DFT results

W₁₄TaMo (I4̄2m) by RPBE (remark: doubtful: it includes the strain energy of another functional's geometry) → energy of mixing ΔE_mix (reference states: W₇Mo and W₇Ta, both in space group P4̄m2) -4.791 meV per atom